DFT results

| Compound | Space group | System | Theory | Remark | Result |
|---|---|---|---|---|---|
| Ga-Zn-O in the amorphous phase (Ga:Zn at. ratio 2:1) | - | O atom (of a hydroxyl; neighbours Ga at 2.00 Å (which has 5 O), Ga at 2.14 Å (5 O), Zn at 2.15 Å (4 O); H at 0.976 Å; 0.98 Å from the defect) at interstitial H (charge -1; as a hydroxyl; nearest metals Ga at 2.5 Å, Zn at 2.6 Å, Ga at 2.7 Å, Zn at 2.7 Å and Zn at 2.9 Å) | HSE06 ΔSCF on r2SCAN geometries | a learned potential made the glass; metals trap two of the electrons; includes a lasting rearrangement of the glass; without the cell's charged background, about 0.2 eV higher per unit of positive charge | O 1s core-level shift (CLS) from the mean O binding energy in the pristine film 0.44 eV |
| InGaZnO4 (R3m) with [Sn_Zn] = 7.7×10²⁰ cm⁻³ (6.25% of all Zn sites) | - | crystalline, separate Ga and Zn layers, periodic dopants (q = 0), undoped r2SCAN cell, w/o SOC | LAK on r2SCAN geometries | the same calculation in HSE06 missed its lab check; the Fermi level is uncertain | ε_F − ε_v 3.262 eV; absorption-edge blueshift 1.307 eV |
| Co_i in amorphous Al3O3N | - | charge state q = +3, electron chemical potential at midgap, average over the cells' most stable sites | PBEsol on r2SCAN geometries | not checked against measurements; a learned potential made the glass | formation energy in the Co-rich limit (bulk Co reference) 3.86 eV; solution energy (atomic Co reference) -1.96 eV |
| amorphous In-Ga-Zn oxide (In:Ga:Zn = 1:4:1) | - | O atom (neighbours Ga at 1.84 Å (which has 4 O), Ga at 1.88 Å (3 O), Ga at 2.12 Å (5 O); 2.75 Å from the defect) at an O vacancy with one H 2.2 Å away (charge 0; as H on metal; the missing O was bonded to 3 Ga; the metals nearest to the vacant site are Ga at 1.6 Å, Ga at 1.7 Å, Ga at 2.4 Å, Ga at 3.7 Å and Ga at 3.7 Å) | r²SCAN | a learned potential made the glass; this form is never the stable one in HSE06 | s-projected atomic spin population (PAW sphere) 0.004 electrons; l = 1 projected spin population in the atom's PAW augmentation sphere 0.049 electrons |
| aluminum nitride (AlN) | - | complex of a lithium dopant on an aluminum site and an oxygen dopant on a nitrogen site, charge +1, spin 1, about Cs symmetry, nucleus: Al with 4 N at 1.87 to 1.89 Å, 1.89 Å from the atom with the most spin, mean of 2 alike, the lower in isotropic coupling's size of 2 such | HSE | the isotropic part lacks core polarization | isotropic ²⁷Al HFCC -12.9 MHz; ²⁷Al anisotropic hyperfine constant b (A∥ = a + 2b) 0.67 MHz |
| alpha-Al2O3 | R-3c | selenium dopant on an oxygen site, charge +1, spin 1/2, about C2 symmetry, nucleus: O with 4 Al at 1.83 to 2.11 Å, 2.77 Å from the atom with the most spin, mean of 2 alike | HSE | this charge is never the stable one | local p-channel spin population (PAW-sphere projection) 0.011 electrons |
| reactant complex of the gas-phase ligand exchange WH2Cp2 + BCl3 → WHCp2Cl + BHCl2 | - | 2S+1 = 1 | ωB97M-V//ωB97X-D3(BJ) | not checked against measurements | ΔH_298 with respect to the isolated reactants -41.6 kJ mol⁻¹ |
| amorphous phase of In-Ga-Zn-O with 4:1:1 cation stoichiometry | - | O atom (bonded to 2 In and 1 Ga; 3.48 Å from the defect) at interstitial H (charge +1; as a hydroxyl; nearest metals Ga at 2.3 Å, Ga at 2.6 Å, In at 2.7 Å, Zn at 3.2 Å and In at 3.2 Å) | LAK on r2SCAN geometries | such values missed their lab check; a learned potential made the glass | ¹⁷O quadrupolar coupling constant C_Q 5.36 MHz |
| amorphous In-Ga-Zn oxide (In:Ga:Zn = 2:3:1) | - | In atom (bonded to 6 O; 3.90 Å from the defect) at an O vacancy holding one H (charge +1; as H on metal; the missing O was bonded to 2 In and 2 Ga; nearest metals In at 2.1 Å, Ga at 2.2 Å, Ga at 2.4 Å, In at 2.5 Å and Zn at 2.9 Å) | r²SCAN | such values missed their lab check, which had only other elements; a learned potential made the glass | ¹¹⁵In C_Q -264 MHz; electric field gradient asymmetry parameter 0.55 |
| cyclo[CCH2CHCHCCH2CHCH]* → cyclo[CCH2CHCHCCHCHCH]* + H* on Rh(100) | - | - | optB88-vdW//rev-vdW-DF2 | not checked against measurements | energy of reaction with all species adsorbed separately -0.05 eV |
| zinc indium gallium oxide (ZnInGaO4) | R3m | manganese dopant on a zinc site, orientationally averaged, ordered configuration, +1 charge state with 4 unpaired electrons, without scattering by free carriers | HSE06 (partly with r2SCAN force constants) + T-matrix and Boltzmann transport | the same calculation in r2SCAN missed its lab check on dopants that give free carriers; the defect's scattering is probably a little low; leaves out scattering by the defect's spin or reorientation; the real, disordered material conducts heat much less well | κ_ph (T = 300 K, n_def = 1 × 10¹⁷ cm⁻³) 24.6 W/m·K; κ_ph (T = 300 K, n_def = 1 × 10¹⁸ cm⁻³) 24.6 W/m·K; phonon contribution to the thermal conductivity at 300 K with 1 × 10¹⁹ defects per cm³ 24.3 W/m·K; lattice thermal conductivity at 300 K for a defect concentration of 1 × 10²⁰ cm⁻³ 22.3 W/m·K; κ_ph (T = 300 K, n_def = 1 × 10²¹ cm⁻³) 15.3 W/m·K |
| hydroxylated monoclinic HfO2(-111), with 2.3 terminal OH and 2.3 bridging OH per nm² | - | N atom (in C12H29N3Ta; bonded to C and Ta, and to Hf of the surface) of the adsorbed product of the step O-H* + Ta(NtBu)(NEt2)3 → O-Ta(NtBu)(NEt2)2* + HNEt2, coverage 0.76 per nm² | HSE06 ΔSCF on r2SCAN+rVV10 geometries | not checked against measurements; the product may have lower forms | core-level N 1s binding-energy shift (relative to N bonded to C and Ta in gaseous Ta(NtBu)(NEt2)3) -0.08 eV |
| Hf0.5Zr0.5O2:La,H (Pbcn, La cation fraction 3.12%, H anion fraction 1.56%) | - | fully relaxed, single Zr16Hf15LaO63H SQS | GGA-PBEsol | not checked against measurements | energy difference from the polar Pca2_1 phase, E − E(Pca2_1) 85.7 meV per formula unit |
| hafnium zirconium oxide (HfZrO4) | Pc | complex of a fluorine dopant on an oxygen site and a nitrogen dopant on an oxygen site, polar orthorhombic phase, Hf and Zr in alternate (001) planes, charge -1, spin 1/2, on the O site with 1 Hf and 2 Zr at a mean 2.11 Å and the O site with 2 Hf and 2 Zr at a mean 2.19 Å, about C1 symmetry, nucleus: Zr with 6 O at 2.11 to 2.41 Å and 1 F at 2.17 Å, with the most spin | PBEsol on HSE06 geometries | not checked against measurements | C_Q(⁹¹Zr) 21.7 MHz |
| (110) ZnF2 with one additional ZnF2 unit | - | ligand transfer F* + HCl → Cl* + HF, which hands Cl to the added Zn atom (originally bonded to 5 F), simulation cell with a 1.65 nm² cross-section parallel to the surface | ωB97M-V//r2SCAN+rVV10 | not checked against measurements; the product has a lower form | ΔE_reaction, most strongly bound state found to noninteracting products 1.03 eV |
| a-SiO2 with 2.1 OSiMe3/nm² and 2.1 OH/nm² | - | etch step (*O)3Si(OSi(CH3)3) + H2O(g) → (*O)3Si(OH) + Si(CH3)3(OH)(g) (H2O replacing OSi(CH3)3), at the silicon atom originally bound to oxygen at 1.59, 1.61, 1.65 and 1.65 Å, with the 1.59 Å bond being cleaved, 1.45 nm² slab model | HSE06-D3(BJ)//r2SCAN+rVV10 with a ωB97M-V cluster correction | not checked against measurements; one patch of a glass that a learned potential made; one site of one small amorphous model | initial-state adsorption energy E_ad (negative for binding) -0.31 eV; ΔE_rxn with reactants and products at infinite separation 0.35 eV; energy of the adsorbed products relative to the separated reactants -0.20 eV; desorption energy E_des of the volatile product 0.55 eV |